Simulation summary

Formula & Symmetry & Case & Method & Remark & Result & observed \\
\hline
LiAgAl2Te4 & I-4 & - & r²SCAN & - & m_h* (harmonic average over directions) 0.449 m_e & - \\
B2 YAl & - & - & HSEsol & - & density of states within about 0.2 eV of the Fermi energy 0.255 states/eV per atom; average Fermi velocity 7.412 10⁵ m/s & - \\
AgCuV2O4 & P-6m2 & - & HSE03 & doubtful: it relaxed to a cell whose proportions differ from the given one's by over 8% & net magnetic moment μ 0.5 μB/atom & - \\
ZrMnCoGe & F-43m & fixed TiMnCoGe cell & PBEsol & - & wavenumber of the lowest-lying optical phonon at the Brillouin zone centre (negative if imaginary) 253.0 cm⁻¹ & - \\
HfTeH2 & R3m & - & LDA & without LO-TO splitting & highest-frequency Γ mode without LO–TO splitting 1319 cm⁻¹ & - \\
HfTaWMo & Cmm2 & - & SG4 & - & V/N 17 Å³ per atom & - \\
NbPdS2 & P-6m2 & - & PBEsol & - & bulk modulus B_0 126 GPa & - \\
WO2 & Fm-3m & +1% (001) biaxial strain, out-of-plane dimension fixed & PBEsol & without LO-TO splitting & highest-frequency Γ mode without LO–TO splitting 544 cm⁻¹ & - \\
Hg2SeTe & P3m1 & fixed Cd2SeTe cell & MACE-MPA-0 (machine-learned potential) & without LO-TO splitting & highest-frequency Γ mode without LO–TO splitting 153 cm⁻¹ & - \\
BaCuAg & Amm2 & - & optB88-vdW & doubtful: it includes the strain energy of another functional's geometry & alloy formation enthalpy from the P6/mmm parent compounds BaAg2 and BaCu2 18.99 meV atom⁻¹ & - \\
YAuO2 & R-3m & - & PBEsol & - & static dielectric constant ε_0 12 & - \\
zincblende MgSe & - & +2.4% (111) biaxial strain, out-of-plane dimension fixed & DD-RSH-CAM & - & calculated bandgap energy 4.0 eV & unstrained MgSe (zincblende, F-43m): band gap 4.0 eV \\
Mg2PtSn & P6_3/mmc & - & r²SCAN & - & ΔE_f -0.6 eV per atom & - \\
AgAl7 & P4/mmm & - & PET-OMAD-S (machine-learned potential) & without LO-TO splitting & highest-frequency Γ mode without LO–TO splitting 294 cm⁻¹ & - \\
CdAlBiS & R3m & - & r²SCAN & - & V/N 29 Å³ per atom & - \\
Ni2InAuSn2 & P-4m2 & - & HISS & - & bulk modulus B_0 113 GPa & - \\